- Ni3Ir2Co5 in No. 156: PET-OMat-S (machine-learned potential) elastic constant C44 79.70 GPa, Poisson's ratio (Hill average) 0.295, longitudinal speed of sound in a polycrystal 5.350 km/s, transverse speed of sound in a polycrystal 2.887 km/s, elastic Debye temperature 420.6 K
- PbCd3S4 in No. 6, +1.5% biaxial strain in the (001) plane: PBEsol hole mass (harmonic mean over directions) 0.854 m_e, energy relative to the unstrained cell 2.219 meV/atom, mean in-plane stress, positive in tension 0.941 GPa